Task: estimate the PET-MAD-S 1.6 (machine-learned potential) result for RuCu2Al6(10-11) (space group P-3m1) (film thickness 9.9 Å).
Answer: surface energy 1.60 J/m²